DFT results

r²SCAN+rVV10 run on MoO₃(010) (α phase, bare surface), ligand transfer O* + GeF4 → O-GeF3* + F*, which hands F to a top Mo atom (originally bonded to 6 O), simulation cell with a 1.29 nm² cross-section parallel to the surface (remark: the slab may be too thin) finished: r(F-Mo) at the TS, bond formed = 2.22 Å, r(Ge-O) at the TS, bond formed = 1.92 Å, Ge-F separation at the saddle point (bond broken in the reaction) = 1.89 Å, lower bound on the magnitude of the transition-state imaginary frequency = 61 cm⁻¹